beta-Ga2O3 [C2/m], Ca on Ga's site next to Ti on Ga's site, charge +1, spin 1/2, on the Ga site with 6 O at a mean 2.00 Å and the Ga site with 6 O at a mean 2.00 Å, about C1 symmetry, nucleus: Ca with 6 O at 2.14 to 2.30 Å, part of the defect, 2.3 Å from the atom with the most spin
functional: HSE06
remark: the isotropic part lacks core polarization
principal ⁴³Ca hyperfine coupling smallest in magnitude: 1.43 MHz
intermediate-magnitude principal value of the ⁴³Ca hyperfine tensor: 2.70 MHz
largest-magnitude principal value of the ⁴³Ca hyperfine tensor: 2.78 MHz